[TASK] C11b WSi₂ (remark: not checked against measurements): Fermi surface area (both spin channels included) = 5.62 Å⁻², mean Fermi velocity vF = 8.35 ×10⁵ m/s, N(EF) = 0.0565 states/(eV atom)
[DFT-HSE06] Li2AuIn in F-43m (remark: not checked against measurements): Fermi surface area (both spin channels included) = 31.3 Å⁻², mean Fermi velocity vF = 12.7 ×10⁵ m/s, N(EF) = 0.269 states/(eV atom)
[RPBE] hcp Zn in P63/mmc (remark: not checked against measurements): Fermi surface area (both spin channels included) = 31.8 Å⁻², mean Fermi velocity vF = 15.6 ×10⁵ m/s, N(EF) = 0.214 states/(eV atom)
[DFT-PBEsol] ScNi₂Si₂ in I4/mmm, #139 (remark: not checked against measurements): Fermi surface area (both spin channels included) = 34.1 Å⁻², mean Fermi velocity vF = 4.65 ×10⁵ m/s, N(EF) = 0.708 states/(eV atom)
[RPBE] YNi₄B in P6/mmm, #191 (remark: not checked against measurements): Fermi surface area (both spin channels included) = 18.2 Å⁻², mean Fermi velocity vF = 4.00 ×10⁵ m/s, N(EF) = 0.396 states/(eV atom)
[TASK] fcc Pb (remark: not checked against measurements; the lattice has imaginary phonons at 295 K in one or more functionals): Fermi surface area (both spin channels included) = 36.9 Å⁻², mean Fermi velocity vF = 15.9 ×10⁵ m/s, N(EF) = 0.459 states/(eV atom)
[DFT-HSE06] hexagonal Ni₃Sn (remark: not checked against measurements; this method has a lower state, which isn't used): Fermi surface area (both spin channels included) = 25.0 Å⁻², mean Fermi velocity vF = 6.20 ×10⁵ m/s, N(EF) = 0.358 states/(eV atom)
[LAK] 6R-CaSi₂ (remark: not checked against measurements): Fermi surface area (both spin channels included) = 5.86 Å⁻², mean Fermi velocity vF = 6.20 ×10⁵ m/s, N(EF) = 0.139 states/(eV atom)
[LAK] ScRh₃ in Pm-3m, #221 (remark: not checked against measurements): Fermi surface area (both spin channels included) = 39.8 Å⁻², mean Fermi velocity vF = 5.69 ×10⁵ m/s, N(EF) = 0.809 states/(eV atom)
[r2SCAN + SOC] Heusler LuCu₂In (remark: not checked against measurements): Fermi surface area (both spin channels included) = 22.2 Å⁻², mean Fermi velocity vF = 7.86 ×10⁵ m/s, N(EF) = 0.338 states/(eV atom)
[LAK] bcc V (remark: not checked against measurements): Fermi surface area (both spin channels included) = 83.7 Å⁻², mean Fermi velocity vF = 4.79 ×10⁵ m/s, N(EF) = 1.59 states/(eV atom)
[DFT-HSE06] rock-salt TiC (remark: not checked against measurements): Fermi surface area (both spin channels included) = 12.9 Å⁻², mean Fermi velocity vF = 8.83 ×10⁵ m/s, N(EF) = 0.0945 states/(eV atom)
[DFT-r2SCAN] CsCl-type RuSi in Pm-3m (remark: not checked against measurements): Fermi surface area (both spin channels included) = 17.4 Å⁻², mean Fermi velocity vF = 12.0 ×10⁵ m/s, N(EF) = 0.115 states/(eV atom)
[r2SCAN + SOC] L12 TiIr₃ in Pm-3m, #221 (remark: not checked against measurements): Fermi surface area (both spin channels included) = 35.4 Å⁻², mean Fermi velocity vF = 5.34 ×10⁵ m/s, N(EF) = 0.679 states/(eV atom)
[DFT-r2SCAN] ZrCuGa in P6₃/mmc, #194 (remark: not checked against measurements; the lattice has imaginary phonons at 295 K in one or more functionals): Fermi surface area (both spin channels included) = 28.5 Å⁻², mean Fermi velocity vF = 4.48 ×10⁵ m/s, N(EF) = 0.773 states/(eV atom)
[LAK] Al4Ca in I4/mmm (remark: not checked against measurements): Fermi surface area (both spin channels included) = 15.5 Å⁻², mean Fermi velocity vF = 8.55 ×10⁵ m/s, N(EF) = 0.269 states/(eV atom)
[DFT-PBEsol] L21 Ni₂ZrAl (remark: not checked against measurements; the lattice has imaginary phonons at 295 K in one or more functionals): Fermi surface area (both spin channels included) = 32.7 Å⁻², mean Fermi velocity vF = 3.87 ×10⁵ m/s, N(EF) = 0.801 states/(eV atom)
[r2SCAN + SOC] D023 Al₃Zr, D0₂₃ structure (remark: not checked against measurements): Fermi surface area (both spin channels included) = 15.9 Å⁻², mean Fermi velocity vF = 7.78 ×10⁵ m/s, N(EF) = 0.238 states/(eV atom)
[DFT-PBEsol] Li₂RhGa in F-43m, #216 (remark: not checked against measurements): Fermi surface area (both spin channels included) = 32.3 Å⁻², mean Fermi velocity vF = 8.32 ×10⁵ m/s, N(EF) = 0.320 states/(eV atom)
[LAK] D022-TiGa₃ in I4/mmm, #139 (remark: not checked against measurements): Fermi surface area (both spin channels included) = 21.3 Å⁻², mean Fermi velocity vF = 7.05 ×10⁵ m/s, N(EF) = 0.312 states/(eV atom)
[DFT-PBEsol] Os₂Al₃ in I4/mmm, #139 (remark: not checked against measurements): Fermi surface area (both spin channels included) = 20.3 Å⁻², mean Fermi velocity vF = 5.98 ×10⁵ m/s, N(EF) = 0.340 states/(eV atom)
[DFT-r2SCAN] LiPt7 in Fm-3m (remark: not checked against measurements): Fermi surface area (both spin channels included) = 56.7 Å⁻², mean Fermi velocity vF = 5.38 ×10⁵ m/s, N(EF) = 1.16 states/(eV atom)
[RPBE] antifluorite Rh₂As (remark: not checked against measurements): Fermi surface area (both spin channels included) = 28.8 Å⁻², mean Fermi velocity vF = 7.60 ×10⁵ m/s, N(EF) = 0.383 states/(eV atom)
[LAK] bcc Li (remark: not checked against measurements): Fermi surface area (both spin channels included) = 31.6 Å⁻², mean Fermi velocity vF = 9.95 ×10⁵ m/s, N(EF) = 0.416 states/(eV atom)